Simulation summary

compound & space group & functional & remark & theoretical E$_{g}$ sampled on the k-grid (possibly larger than the full-zone gap, set to 0 when less than 0.1 eV) [eV] \\
\hline
orthorhombic erbium nickel germanide (Er$_{3}$NiGe$_{2}$) & Pnma, orthorhombic & PBE & 4f levels left out & 0.00 \\
cubic Cr$_{16}$Tb$_{6}$GeSi$_{6}$ & Fm$\bar{3}$m, cubic & PBE & 4f levels left out & 0.00 \\
Gd3ZnAlS7 & P6_3, No. 173 & PBE+U & - & 2.17 \\
orthorhombic calcium thallium vanadium oxide (Ca$_{2}$Tl$_{3}$VO$_{6}$) & Fddd, orthorhombic & r2SCAN & - & 1.82 \\
orthorhombic magnesium cobalt oxide (MgCo$_{2}$O$_{3}$) & Immm, orthorhombic & PBE+U & - & 0.24 \\
DyV3B4O12 & R32, No. 155 & PBE+U & 4f levels left out & 2.09 \\
orthorhombic YFe$_{5}$Al$_{7}$ intermetallic & Imm2, orthorhombic & PBE & - & 0.00 \\
monoclinic Cr$_{2}$P$_{2}$VO$_{8}$ & P2$_{1}$/c, monoclinic & PBE+U & - & 2.47 \\
monoclinic manganese gallium niobium oxide (MnGaNbO$_{5}$) & C2/c, monoclinic & PBE+U & - & 2.37 \\
Tl2In2Cr2O7 & P-3m1 & r2SCAN & - & 0.00 \\
orthorhombic potassium manganese oxide (K$_{3}$Mn$_{2}$O$_{4}$) & Fddd, orthorhombic & r2SCAN & - & 0.00 \\
hexagonal Hf$_{6}$V$_{7}$Ni intermetallic & P6$_{3}$/mmc, hexagonal & PBE & - & 0.00 \\
BaEuSi4As4 & P42mc & PBE+U & - & 0.00 \\
monoclinic Cr$_{2}$SeO$_{4}$F$_{2}$ & C2/c, monoclinic & PBE+U & - & 1.24 \\
orthorhombic europium ruthenium germanide (EuRuGe$_{2}$) & Pnma, orthorhombic & PBE+U & - & 0.00 \\
CsCoHfF7 & Cmcm, No. 63 & r2SCAN & - & 1.63 \\
tetragonal vanadium nickel cadmium carbide (VNi$_{5}$Cd$_{2}$C$_{2}$) & P4/mbm, tetragonal & PBE & - & 0.00 \\
tetragonal cesium sodium nickel oxide (Cs$_{2}$Na$_{4}$Ni$_{2}$O$_{5}$) & P4$_{2}$/mnm, tetragonal & PBE+U & - & 2.12 \\
orthorhombic EuPdCd$_{4}$ intermetallic & Cmcm, orthorhombic & PBE+U & - & 0.00 \\
Ba3MgV2O9 & P-3m1 & r2SCAN & - & 1.53 \\
LiSbMn2O6 & P4mm & PBE+U & - & 0.00 \\
La2CoTi3O10 & I-4m2 & r2SCAN & - & 1.17 \\
orthorhombic gadolinium platinum germanide (GdPtGe$_{2}$) & Immm, orthorhombic & PBE+U & - & 0.00 \\
orthorhombic strontium iron oxide (Sr$_{3}$Fe$_{2}$O$_{5}$) & Immm, orthorhombic & r2SCAN & - & 1.18 \\